First-principles data

4H-SiC, P_Si-Nᵢ associate, 4H polytype, charge 0, on the Si site with 4 C at 1.89 to 1.90 Å, atom: P with 1 N at 1.57 Å and 3 C at 1.79 to 1.81 Å, part of the defect
functional: r2SCAN ΔSCF
remark: such values missed their lab check, which had only other elements
P 2p core-level shift with respect to P_Si in the +1 charge state: -0.84 eV
initial-state component of the P 2p XPS chemical shift, referenced to phosphorus substituting for silicon in the +1 charge state: -0.90 eV
final-state screening term in ΔEB(P 2p) relative to P_Si(q = +1): 0.06 eV